{"compound": "amorphous SiO2 with 1.4 free OH per nm²", "system": "ligand transfer O* + COF2 → O-COF* + F*, which hands F to a top Si atom (originally bonded to 4 O), 1.45 nm² cell", "method": "ωB97M-V//r²SCAN+rVV10 with a CCSD(T) cluster correction", "remark": "not checked against measurements; one patch of a glass that a learned potential made; the site is in a strained three-membered ring; the surface is metastable, as it has a lower form", "adsorption energy before reaction (negative if bound) [eV]": -0.36, "reaction energy relative to the separated reactants [eV]": -2.26}